Computed values

Na4Ag2PSb (Amm2), Si substituting for Sb, 1 in 4 by AM05 (remark: doubtful: it includes the strain energy of another functional's geometry) -> energy of substitution 1.92 eV
Ta2N (ditantalum nitride) (P-31m), Pb on the Ta site (Pb_Ta), 1 in 18 by GGA-PBEsol -> energy of substitution 4.83 eV
ordered Zn0.25Cd0.75Se (P-43m), In on the Zn site (In_Zn), 1 in 4 by vdW-DF-cx (remark: doubtful: it includes the strain energy of another functional's geometry) -> energy of substitution 0.80 eV
Ca4PdN2 (Cmcm), Sc on the Ca site (Sc_Ca) (4-fold site), 1 in 16 by SevenNet-l3i5 (machine-learned potential) -> energy of substitution -0.80 eV
Pt3Se4Te2 (R3), Sb on the Te site (Sb_Te) (site 2 of 2), 1 in 8 by r2SCAN-L (remark: doubtful: it includes the strain energy of another functional's geometry) -> energy of substitution 0.01 eV
La3CuSiS7 (P63), Bi on the Si site (Bi_Si), 1 in 4 by r²SCAN -> energy of substitution 3.43 eV
Mg2SiO4 (magnesium orthosilicate) (Cmc21), Sn on the Si site (Sn_Si), 1 in 6 by r2SCAN-L (remark: doubtful: it includes the strain energy of another functional's geometry) -> energy of substitution 3.32 eV
CuSbF6 (copper(I) hexafluoroantimonate) (Fm-3m), Nb on the Sb site (Nb_Sb), 1 in 4 by PET-OMat-S (machine-learned potential) -> energy of substitution -4.18 eV
CaSiN2 (calcium silicon nitride) (Pna21), S on the N site (S_N) (site 2 of 2), 1 in 16 by r2SCAN+D3(BJ)-ATM (remark: doubtful: it includes the strain energy of another functional's geometry) -> energy of substitution 2.86 eV
VW4CN4 (P3m1), F on the N site (F_N) (site 4 of 4), 1 in 16 by r²SCAN -> energy of substitution 1.27 eV
GdVO4 (gadolinium vanadate) (I41/amd), Y on the Gd site (Y_Gd), 1 in 6 by r²SCAN -> energy of substitution -0.28 eV
CdP2 (cadmium diphosphide) (Pna21), B on the P site (B_P) (site 2 of 2), 1 in 16 by PET-OMat-S (machine-learned potential) -> energy of substitution 1.39 eV
stannite Ag2CdSnSe4, Te on the Se site (Te_Se), 1 in 20 by r2SCAN+D3(BJ)-ATM (remark: doubtful: it includes the strain energy of another functional's geometry) -> energy of substitution 0.38 eV
Nb2AlC MAX phase (P63/mmc), Fe on the Nb site (Fe_Nb), 1 in 16 by HSE -> energy of substitution 2.17 eV
Zn3Si3WO12 (R3), Li on the Zn site (Li_Zn), 1 in 6 by GGA-PBEsol -> energy of substitution 0.55 eV
MgBi2O6 (P42/mnm), Zn on the Bi site (Zn_Bi), 1 in 8 by r2SCAN+rVV10 -> energy of substitution 4.24 eV
Ir2AuTe4 (Fd-3m), P on the Te site (P_Te), 1 in 32 by BEEF-vdW (remark: doubtful: it includes the strain energy of another functional's geometry) -> energy of substitution 0.26 eV
Pt2Si (diplatinum silicide) (P31m), Sn on the Pt site (Sn_Pt) (11-fold site), 1 in 18 by PET-OMat-S (machine-learned potential) (remark: doubtful: the cell's symmetry or starting geometry may have kept it from a lower structure) -> energy of substitution 1.35 eV
YPdGa2 (Cmcm), Sn on the Ga site (Sn_Ga), 1 in 16 by r²SCAN -> energy of substitution 0.23 eV
Hf2TiMoN2 (Amm2), B substituting for N (next to 4 Hf, 1 Mo and 1 Ti), 1 in 8 by GGA-PBEsol -> energy of substitution 2.69 eV
ordered Sn0.125Ge0.625Si0.25 (Pmm2), Sb on the Sn site (Sb_Sn), 1 in 4 by r²SCAN -> energy of substitution 0.80 eV
Hf4Co7Si6 (Im-3m), Au on the Co site (Au_Co) (6-fold site), 1 in 14 by LDA (remark: doubtful: it includes the strain energy of another functional's geometry) -> energy of substitution 1.29 eV
MgZn6Te7 (R3m), Al on the Zn site (Al_Zn) (site 5 of 6), 1 in 18 by HSE (remark: doubtful: it includes the strain energy of another functional's geometry) -> energy of substitution 1.62 eV
VPdTe4, Fe on the vanadium site (Fe_V) in a sheet, 1 in 6 by HSE (remark: doubtful: it includes the strain energy of another functional's geometry) -> energy of substitution 2.02 eV
magnesium metasilicate post-perovskite, C on the O site (C_O) (site 2 of 2), 1 in 36 by MACE-MPA-0+D3(BJ) (machine-learned potential) -> energy of substitution 8.06 eV
LiBa2AlS4 (P21/m), Br substituting for S (site 1 of 3), 1 in 16 by r²SCAN -> energy of substitution 1.39 eV
alpha-La2W2O9, S on the O site (S_O) (site 7 of 9), 1 in 18 by r2SCAN+D3(BJ)-ATM -> energy of substitution 3.82 eV
ordered Sn0.3125Ge0.6875 (Pm), In on the Sn site (In_Sn) (site 5 of 5), 1 in 10 by SOGGA (remark: doubtful: it includes the strain energy of another functional's geometry) -> energy of substitution 0.21 eV
Pt3Bi2Se2 (I213), Te on the Se site (Te_Se), 1 in 8 by r2SCAN+SOC (remark: doubtful: it includes the strain energy of another functional's geometry) -> energy of substitution 0.26 eV
chromium aluminum carbide MAX phase, Ir on the Al site (Ir_Al), 1 in 8 by OFR2 (remark: doubtful: it includes the strain energy of another functional's geometry) -> energy of substitution -0.09 eV
TiAu4Zn3 (P4/mmm), Cd on the Au site (Cd_Au), 1 in 16 by optB88-vdW (remark: doubtful: it includes the strain energy of another functional's geometry) -> energy of substitution 0.52 eV
NbSeO5 (P1), Ta substituting for Nb (6-fold site), 1 in 4 by r²SCAN -> energy of substitution -0.66 eV